{"formula": "cyclo[CH2CHCHCHCH2CHCHCH]* + O* → cyclo[CCHCH2CHCHCHCH2CH]* + OH* on Rh(111)", "xc": "harmonic transition-state theory on RPBE//rev-vdW-DF2", "log10 of the forward rate constant in s⁻¹ (200 °C, per site at unit coverages)": -2.9, "log10 of the forward rate constant in s⁻¹ (300 °C, per site at unit coverages)": -0.1, "log10 of the forward rate constant in s⁻¹ (400 °C, per site at unit coverages)": 1.9, "log10 of the backward rate constant in s⁻¹ (300 °C, per site at unit coverages)": 2.8}
{"formula": "CH3NHCH2(ads) → CH3NHCH(ads) + H(ads) on the Ru(0001) surface", "xc": "harmonic transition-state theory on optB88-vdW//rev-vdW-DF2", "remark": "the same calculation in rev-vdW-DF2 missed its lab check on barriers", "log10 of the forward rate constant in s⁻¹ (200 °C)": 10.0, "log10 of the forward rate constant in s⁻¹ (300 °C)": 10.6, "log10 of the forward rate constant in s⁻¹ (400 °C)": 11.0, "log10 of the backward rate constant in s⁻¹ (300 °C, per site at unit coverages)": 8.0}